{"formula": "Ga3Al5As4P4", "sg": "R3m", "xc": "r²SCAN", "ρ [g/cc]": 3.685, "nearest-neighbor distance averaged over all atoms [Å]": 2.397, "unit-cell parameter a [Å]": 3.940, "lattice constant c [Å]": 77.18, "⟨d⟩ from the P site to its 4 NNs [Å]": 2.391}
{"formula": "VPt intermetallic", "sg": "Pm-3m", "xc": "r²SCAN", "ρ [g/cc]": 13.52, "nearest-neighbor distance averaged over all atoms [Å]": 2.697, "unit-cell parameter a [Å]": 3.115, "min. NN distance for Pt [Å]": 2.697}
{"formula": "RhPtAl2 intermetallic", "sg": "Pmmm", "xc": "r²SCAN", "ρ [g/cc]": 10.58, "nearest-neighbor distance averaged over all atoms [Å]": 2.615, "unit-cell parameter a [Å]": 2.921, "lattice parameter b [Å]": 3.290, "lattice constant c [Å]": 5.748, "min. NN distance for Rh [Å]": 2.602}
{"formula": "copper magnesium arsenide (CuMgAs)", "sg": "P6_3mc", "xc": "r²SCAN", "ρ [g/cc]": 4.621, "nearest-neighbor distance averaged over all atoms [Å]": 2.469, "unit-cell parameter a [Å]": 4.165, "lattice constant c [Å]": 7.787, "⟨d⟩ from the Mg site to its 7 NNs [Å]": 2.714}